Calculated properties

r2SCAN run on MgVCrCuZnSn [C2/m] finished: volume per atom = 16.0 Å3/atom
HSE06 run on orthorhombic MnLi9F10 [Cmmm, #65] finished: maximum on-site magnetic moment = 4.36 μB, net magnetization = 0.00 T
r2SCAN+rVV10 run on tetragonal CrSCl [I41/a, #88] finished: shear elastic modulus = 32 GPa, Young's modulus = 78 GPa
r2SCAN run on hexagonal Ru3B4 [P63/mmc, #194] finished: shear elastic modulus = 115 GPa, Young's modulus = 306 GPa
r2SCAN+rVV10 run on Th4AgAs3 [Pm-3m] finished: net magnetic moment μ = 0.00 μ_B/atom
r2SCAN run on tetragonal InRh4Fe3 [P4/mmm, #123] finished: maximum on-site magnetic moment = 3.47 μB, net magnetization = 1.38 T, absolute value of the spin polarization at EF = 63 %, magnetic energy difference ΔE = E_other − EFM (lowest-energy other order) = 45 meV per magnetic atom
r2SCAN run on cuprite Cu2O finished: density = 6.21 g/cm^3, cohesive energy of the solid = 4.03 eV atom⁻¹ [expt.: density 6 g/cm³ (cubic), cohesive energy 3.77 eV per atom (heats of formation)]
r2SCAN run on hexagonal MoZrN2(10-15) [P63/mmc, #194] finished: surface energy = 1.22 J/m^2